{"formula": "LiHS", "sg": "No. 26", "xc": "r²SCAN", "ΔE relative to Pcca [meV atom⁻¹]": 0.030}